{"compound": "AlAuSe2", "space_group": "P-4m2, tetragonal", "method": "rVV10", "volume per atom [Å^3/atom]": 24}
{"compound": "Ba2AgBr5", "space_group": "C2/c, monoclinic", "method": "r2SCAN", "volume per atom [Å^3/atom]": 33}